Simulation summary

| Formula | Symmetry | Case | Functional | Relative change in the (0001) interplanar spacing [%] |
|---|---|---|---|---|
| NiCo2Ru2Si10 | R3m | +2% biaxial strain in the (0001) plane | DFT-r2SCAN | -1.645 |
| GaIn3Te2Se2 | P3m1 | +2% biaxial strain in the (0001) plane | PBE+D3(BJ) | -1.727 |
| NbWSSe3 | P3m1 | +3% biaxial strain in the (0001) plane | PBE+D3(BJ) | -0.996 |
| Sb2Se2Te | R3m | +1.5% biaxial strain in the (0001) plane | PBE+D3(BJ) | -1.649 |
| ordered W0.25Mo0.75Te2 | P-6m2 | +1.2% biaxial strain in the (0001) plane | rev-vdW-DF2 | -0.611 |
| ordered HgS0.5Se0.5 | P3m1 | -0.75% biaxial strain in the (0001) plane | DFT-PBE | 0.622 |
| AlGaIn6N8 | P3m1 | -1.5% biaxial strain in the (0001) plane | DFT (LDA) | 1.060 |
| Mn4TaSc | P-6m2 | +0.8% biaxial strain in the (0001) plane | DFT-PBEsol | -0.810 |
| LiNbO3-type TaLiO3 | - | -1.5% biaxial strain in the (0001) plane | DFT-PBEsol | 0.966 |
| hexagonal close-packed Ir | - | -1% biaxial strain in the (0001) plane | DFT-PBE | 0.906 |
| InZnScO4 | R3m | +2% biaxial strain in the (0001) plane | DFT-PBEsol | -1.783 |
| CoTiGe | P-62m | +1.6% biaxial strain in the (0001) plane | DFT-PBEsol | -1.962 |
| MoN | P63/mmc | -1.5% biaxial strain in the (0001) plane | DFT-PBE | 0.842 |
| 4H-ZnS | - | +1.2% biaxial strain in the (0001) plane | DFT-PBE | -0.695 |
| delafossite-type TaCuN2 | - | -1.2% biaxial strain in the (0001) plane | DFT-r2SCAN | 0.606 |
| ZnCdCaSb2 | P3m1 | -2% biaxial strain in the (0001) plane | DFT-PBEsol | 1.596 |
| Sn2NaAs2 | R-3m | +0.75% biaxial strain in the (0001) plane | DFT-r2SCAN | -0.449 |
| Cu7Mo6 | R-3m | +1% biaxial strain in the (0001) plane | DFT-PBEsol | -0.747 |
| MgGeN2 | P3m1 | +0.8% biaxial strain in the (0001) plane | DFT-PBEsol | -0.389 |
| β-Si3N4 | P63/m | -0.8% biaxial strain in the (0001) plane | DFT-PBEsol | 0.358 |
| Sn3Cu2Ni6Pd | P-3m1 | -3% biaxial strain in the (0001) plane | DFT-PBEsol | 2.618 |
| ordered Hf0.6Zr0.4Se2 | P-3m1 | -0.5% biaxial strain in the (0001) plane | PBE+D3(BJ) | 0.188 |
| ordered Ge0.75Si0.25 | P3m1 | +2.4% biaxial strain in the (0001) plane | DFT-PBEsol | -0.878 |
| MoWSSe3 | P3m1 | -1.5% biaxial strain in the (0001) plane | PBE+D3(BJ) | 0.581 |